DFT results

Task: estimate the GGA-PBEsol result for the (221) surface of Heusler Co2TiSn (space group Fm-3m).
Answer: vacuum work function 3.96 eV

Q: What does r2SCAN+U+rVV10 give for Co₂HfO₆Sn (space group Pna2₁, orthorhombic) (remark: the magnetic order is undecided)?
A: The magnetic moment per atom is 0.00 μB/atom.